Computed values

Q: What does r2SCAN-L give for a neutral vacancy on the Rh sublattice in intermetallic RhPt2Zn4 (space group I4/mmm) (28-atom cell, from the pure elements) (remark: doubtful: it includes the strain energy of another functional's geometry)?
A: The formation energy is 1.73 eV.

Q: What does DFT-HSE06 give for the (11-20) surface plane of ScCrAs2 (scandium chromium arsenide) (space group R-3m) (7.5 Å film)?
A: The density of states within about 0.2 eV of the Fermi level is 0.235 states/eV per atom, the spin polarisation near the Fermi level is 26.96 % and the largest spin moment on one atom is 3.614 μB.

Task: estimate the r2SCAN+D3(BJ)-ATM result for a sheet of ZrS2 (space group R-3m) (2 layers).
Answer: cleavage energy 0.25 J/m²

Q: What does DFT-HSE06 give for the (100) surface of In2GaAlTe4 (space group I-42m) (12.4 Å film)?
A: The calculated smallest direct gap is 0.652 eV.